At the r2SCAN+rVV10 level, a bilayer of MoSiGeN4 (N-Ge-N-Mo-N-Si-N from the bottom) on MoSi2N4 in AbBcBbA BaAcAaB stacking (atomic planes listed from the bottom, A/B/C for anions, layers strained to share one in-plane unit cell) (remark: not checked against measurements) shows a valence band maximum relative to the vacuum above (at Γ) of -4.735 eV, a share of the valence band maximum on layer 1 from the bottom of 98 %, a share of the valence band maximum on layer 2 from the bottom of 2 %, a conduction band minimum relative to the vacuum above (at K) of -3.679 eV, a share of the conduction band minimum on layer 1 from the bottom of 0.00 % and a share of the conduction band minimum on layer 2 from the bottom of 100 %. According to HSE06, Ir on Zr's site in monoclinic ZrO2 [P21/c] (charge +1, spin 1, about C1 symmetry, nucleus: O with 1 Ir at 1.98 Å and 3 Zr at 2.22 to 2.39 Å, 1.98 Å from the atom with the most spin) (remark: the ground state is unsure) has an isotropic ¹⁷O hyperfine coupling a of -6.90 MHz, an axial ¹⁷O hyperfine coupling b (A∥ = a + 2b) of 6.53 MHz, a quadrupole coupling eQVzz/h of ¹⁷O of -4.10 MHz, a field-gradient asymmetry η of 0.06, a net spin on the atom (in its Voronoi cell) of 0.142 electrons and a net s spin on the atom (in its PAW sphere) of 0.002 electrons. At the ωB97M-V/SMD//B3LYP-D4 level, the aqueous oxidation of the Si-H bond of SiH(SiH3)2-H (a cluster model of silicon) by H2O2 (4 further explicit waters, etchant at 1 mol/L, multistep oxidation) (remark: this method missed its lab check) shows a Gibbs energy of the reactant complex relative to the separated reactants (25 °C) of 26.1 kJ/mol, a Gibbs energy of the intermediate relative to the separated reactants (adduct, 25 °C) of 109.4 kJ/mol, a Gibbs energy of the second transition state relative to the separated reactants (H-O forms, Si-H breaks and O-O breaks, 25 °C) of 145.0 kJ/mol and a Gibbs energy of the product complex relative to the separated reactants (25 °C) of -384.2 kJ/mol. According to r2SCAN + T-matrix and Boltzmann transport, Ni on In's site in zinc-blende InAs [F-43m] (neutral, 3 unpaired electrons, 1e20 defects/cm³) (remark: this method missed its lab check; leaves out scattering by the defect's spin or reorientation; the change in the bonds probably reaches beyond the atoms calculated; the host's gap nearly or wholly closes in this functional) has a lattice thermal conductivity at 200 K of 24.5 W/(m K), a lattice thermal conductivity at 400 K of 12.8 W/(m K) and a lattice thermal conductivity at 600 K of 8.36 W/(m K). At the LAK on r2SCAN geometries level, an H atom (of a hydroxyl; nearest O at 1.017 and 1.50 Å; its O has In at 2.20 Å (which has 5 O), In at 2.24 Å (6 O), In at 2.27 Å (6 O)) at an O vacancy holding two H (charge +2; as one H on metal and a hydroxyl; the missing O was bonded to 4 In; nearest metals In at 2.2 Å, In at 2.2 Å, In at 2.2 Å, In at 2.7 Å and In at 3.8 Å) in amorphous In-Ga oxide (In:Ga = 3:1) (remark: such values missed their lab check, which had only other elements; a learned potential made the glass) shows a quadrupole coupling C_Q of ²H of 0.147 MHz and a field-gradient asymmetry η of 0.14. At the ωB97M-V//ωB97X-D3(BJ) level, gaseous Rh(CH3S)Cl2 shows a ground-state spin multiplicity of 3. According to r2SCAN, an ordered alloy with Ni on 1 of 16 Cu sites in Cu [Fm-3m] (neutral Cu15Ni cell of symmetry Im-3m, in tension along [110], other stresses relaxed) has a transverse strain (perpendicular to the load and to [001], at 1% tensile strain) of 0.1 %, a transverse strain (perpendicular to the load and to [001], at 2.5% tensile strain) of 0.4 %, a transverse strain (perpendicular to the load and to [001], at 5% tensile strain) of 0.9 %, a transverse strain (perpendicular to the load and to [001], at 6.2% tensile strain) of 1.2 %, a transverse strain (perpendicular to the load and to [001], at 7.5% tensile strain) of 1.5 % and a transverse strain (perpendicular to the load and to [001], at 8.8% tensile strain) of 1.9 %. According to HSE06 on r2SCAN geometries, an O atom (bonded to 1 In and 2 Ga; 3.87 Å from the defect) at interstitial H (charge -1; as a hydroxyl; nearest metals Ga at 2.3 Å, Ga at 2.4 Å, Ga at 2.6 Å, Ga at 3.0 Å and In at 3.3 Å) in amorphous In-Ga mixed oxide with a molar In-to-Ga ratio of 1:2 (remark: such values missed their lab check; a learned potential made the glass; metals trap two of the electrons, and in HSE06 such forms are almost never as stable as charge +1) has a quadrupole coupling C_Q of ¹⁷O of 4.67 MHz. At the r2SCAN with a full core hole level, an O atom (neighbours Ga at 1.83 Å (which has 4 O), Ga at 1.92 Å (5 O), Ga at 2.05 Å (5 O)) in amorphous In-Ga oxide (In:Ga = 1:5) (defect-free, quenched sample 1, 1 eV broadening, energy scale calibrated to ZnO's measured peak) (remark: not checked against measurements; a learned potential made the glass) shows a peak cross-section of the O K-edge absorption (1st of 2 peaks) of 1.25 Mb and a peak cross-section of the O K-edge absorption (2nd of 2 peaks) of 0.63 Mb. At the r2SCAN+rVV10 level, polar orthorhombic (Pca21) ZrO2 with Ho on 6.25% of the cation sites and compensating vacancies on 1.56% of the O sites (stress-free, one quasi-random Zr30Ho2O63 cell, uniform polarization reversal with oxygen crossing the cation planes, through Pbcm) shows a mean travel of the anions relative to the cations of 0.718 Å and an effective charge of an anion over its travel of -2.01 e. At the rev-vdW-DF2 level, Co(CO)3(NO)(ads) → Co(CO)3(ads) + NO(ads) on CoSi2(111) (Si termination, I precoverage 5.4 nm⁻²) (lateral cell area: 1.12 nm²) (remark: this method missed its lab check on clean surfaces' barriers; the clean surface's value is doubtful; only an estimate, as no saddle converged) shows an energy of the transition state less that on the clean surface, both relative to the gas of 0.85 eV. According to r2SCAN with half a core hole, an O atom (neighbours Zn at 1.93 Å (which has 4 O), Zn at 1.93 Å (4 O), Zn at 1.93 Å (4 O)) in amorphous indium gallium zinc oxide with an atomic ratio of In:Ga:Zn = 2:1:3 (defect-free quenched configuration #2, spectral broadening 1 eV, measured ZnO peak used as the energy calibration standard) (remark: not checked against measurements; a learned potential made the glass) has a peak cross-section of the O K-edge absorption (the only peak) of 1.49 Mb. According to r2SCAN+rVV10, the band of the Hf-O stretch of OH bonded to Hf (one mode per cell) at the reacting site after the step Hf-O-H* + ZnEt2 → Hf-O-ZnEt* + C2H6 (earlier: HfCl4 binds at O-H and loses Cl as HCl, then H2O replaces the grafted group's Cl with OH, releasing HCl (three times)) on Q³ α-cristobalite SiO2(101) surface (4.9 SiOH nm⁻²) (A_cell = 1.6 nm²) (remark: not checked against measurements; the product may have lower forms; less sure, as it couples to atoms that were held) has an infrared intensity (per cell, field normal to the surface) of 0.2 km/mol. At the optB86b-vdW on r2SCAN geometries level, Mn on W's site in W2C [P-31m] (remark: not checked against measurements) shows a solution energy (against bulk Mn and bulk W) of 0.12 eV. At the LAK on r2SCAN geometries level, a Zn atom (bonded to 4 O; 3.61 Å from the defect) (the higher in coupling of 2 such) at an O vacancy holding two H (charge +2; as one H on metal and a hydroxyl; the missing O was bonded to 3 In and 1 Zn; nearest metals In at 2.1 Å, In at 2.2 Å, Zn at 2.7 Å, In at 2.7 Å and Zn at 2.9 Å) in amorphous In-Ga-Zn oxide (In:Ga:Zn = 3:1:1) (remark: such values missed their lab check; a learned potential made the glass) shows a quadrupole coupling C_Q of ⁶⁷Zn of 14.4 MHz. At the HSE06 level, the O–O complex (OC–OC) in cubic diamond (C) (charge -1, spin 1/2, about Cs symmetry, nucleus: C with 3 C at 1.48 to 1.49 Å, with the most spin) shows a principal ¹³C hyperfine value (smallest in size) of 114 MHz, a principal ¹³C hyperfine value (middle in size) of 114 MHz, a principal ¹³C hyperfine value (largest in size) of 337 MHz and a core-polarization part of the isotropic ¹³C hyperfine coupling of -88.4 MHz.